Computed values

Task: estimate the DFT-r2SCAN result for yttrium titanium molybdenum oxide (Y2TiMoO8) (I-4).
Answer: mean Bader atomic volume of yttrium 11.9 Å3, mean Bader atomic volume of titanium 7.6 Å3, mean Bader atomic volume of molybdenum 9.3 Å3 and mean Bader atomic volume of oxygen 13.1 Å3

Task: estimate the DFT-r2SCAN result for CaY2HfAs4 (P2/m).
Answer: mean Bader atomic volume of calcium 13.0 Å3, mean Bader atomic volume of yttrium 15.6 Å3, mean Bader atomic volume of hafnium 14.9 Å3 and mean Bader atomic volume of arsenic 32.3 Å3

Task: estimate the DFT-r2SCAN result for MgZnHfO4 (Imma).
Answer: mean Bader atomic volume of magnesium 4.6 Å3, mean Bader atomic volume of zinc 11.1 Å3, mean Bader atomic volume of hafnium 9.7 Å3 and mean Bader atomic volume of oxygen 14.0 Å3

Task: estimate the DFT-r2SCAN result for CaNi2Sn (R-3m).
Answer: mean Bader atomic volume of calcium 15.1 Å3, mean Bader atomic volume of nickel 18.7 Å3 and mean Bader atomic volume of tin 26.8 Å3